{"compound": "a 4-layer stack of MoS2 in AbA BaB AbA BaB stacking", "system": "sites lettered from the bottom, anions in capitals", "method": "LDA", "remark": "not checked against measurements; the LDA lacks long-range dispersion", "binding energy per interface between layers [meV Å⁻²]": 12.91}